N<sub>2</sub>WZn(0001) [P6<sub>3</sub>mc], top layer N, then W by r2SCAN -> work function Φ 6.83 eV
Co<sub>7</sub>In<sub>14</sub>Zr<sub>9</sub>(100) [Fm-3m], top layer half a plane of In, then Co by r2SCAN -> work function Φ 4.26 eV
Mg<sub>2</sub>Ni<sub>3</sub>P(0001) [R-3m], top layer half a plane of P, then Mg by r2SCAN -> work function Φ 3.37 eV
GeLa<sub>2</sub>Pt<sub>3</sub>(111) [Pmm2], top layer half a plane of Pt, then Pt and 2 La by r2SCAN -> work function Φ 3.44 eV
CoH<sub>5</sub>Zr<sub>2</sub>(211) [P4/ncc], top layer H, then H and H by r2SCAN -> work function Φ 3.68 eV
CoNi5 [C2/m], (20-1) surface, ending in CoNi2 over 3 Ni by r2SCAN -> work function Φ 4.98 eV
Ca<sub>2</sub>GaZn<sub>6</sub>(10-11) [P-3m1], top layer Ca, then Zn by r2SCAN -> work function Φ 2.62 eV
RuSi<sub>2</sub>TiY(001) [I-4m2], top layer Y, then Si by r2SCAN -> work function Φ 2.80 eV
Al<sub>2</sub>Pt<sub>3</sub>Sr(11-21) [P6/mmm], top layer half a plane of Pt, then SrPt<sub>2</sub>Al<sub>2</sub> by r2SCAN -> work function Φ 3.96 eV
AlAuLa(100) [Pnma], top layer Au, then Al by r2SCAN -> work function Φ 4.04 eV
monoclinic iron germanide(100), top layer Ge, then 2 Fe by r2SCAN -> work function Φ 4.55 eV
Ag<sub>2</sub>ScSn<sub>2</sub>Y(10-10) [P3m1], top layer Y (out of YSc), then AgSn by r2SCAN -> work function Φ 2.74 eV
Au<sub>3</sub>BaGe(001) [P4/nmm], top layer Ge, then 4 Au by r2SCAN -> work function Φ 4.79 eV
BaO<sub>6</sub>RhRu(10-10) [P312], top layer Rh, then 2 O by r2SCAN -> work function Φ 5.38 eV
FeSi-type manganese monosilicide(111), top layer half a plane of Si, then 3 Mn by r2SCAN -> work function Φ 4.31 eV
B<sub>2</sub>FeMn(111) [Amm2], top layer B, then Mn by r2SCAN -> work function Φ 4.82 eV
Fe<sub>2</sub>Hf<sub>3</sub>Zr<sub>2</sub>(20-1) [C2/m], top layer half a plane of Zr, then Hf by r2SCAN -> work function Φ 3.20 eV
Sc<sub>5</sub>Te<sub>4</sub>(110) [I4/m], top layer Te, then Sc by r2SCAN+rVV10 -> work function Φ 3.33 eV
Z phase (CrNNb), (110) facet, top layer CrNNb, then CrNNb by r2SCAN -> work function Φ 3.86 eV
AgCu<sub>4</sub>Tb(111) [F-43m], top layer 3 Cu, then Ag by r2SCAN -> work function Φ 4.23 eV
antiperovskite InNSc<sub>3</sub>(111), top layer N, then Sc<sub>3</sub>In by r2SCAN -> work function Φ 4.48 eV
Ba4Al3Ge5 [P-6m2], (10-10) surface, ending in half a plane of Ba over Al2Ge2 by r2SCAN -> work function Φ 2.42 eV
cubic Laves phase Ir<sub>2</sub>Tm(111), top layer Ir, then Tm by r2SCAN -> work function Φ 3.52 eV
InNNi<sub>3</sub>(111) [Pm-3m], top layer N, then Ni<sub>3</sub>In by r2SCAN -> work function Φ 4.91 eV
hexagonal manganese arsenide(0001), top layer half a plane of Mn, then As by r2SCAN -> work function Φ 3.61 eV
BaLaPd<sub>4</sub>Sn<sub>2</sub>(10-11) [P-6m2], top layer Sn, then Pd by r2SCAN -> work function Φ 3.75 eV
Zr3Ru4Sb [R-3m], (0001) surface, ending in Ru over Zr by r2SCAN -> work function Φ 3.91 eV
Ag3Sn2Ge3P6 [I-43m], (110) surface, ending in half a plane of Ag over Ge2P3 by r2SCAN -> work function Φ 5.12 eV
hcp technetium(10-11) [P6<sub>3</sub>/mmc], top layer Tc, then Tc by r2SCAN -> work function Φ 4.71 eV [observed: Tc (P63/mmc): work function = 4.88 eV (polycrystal)]
IrO<sub>6</sub>RuSr<sub>2</sub>(0001) [R-3], top layer SrO<sub>3</sub>, then Ru by r2SCAN -> work function Φ 4.52 eV
B<sub>4</sub>Rh<sub>5</sub>(0001) [P6<sub>3</sub>/mmc], top layer Rh, then B by r2SCAN -> work function Φ 4.58 eV
L21 Au<sub>2</sub>InTm(111), top layer half a plane of In, then Au by r2SCAN -> work function Φ 4.38 eV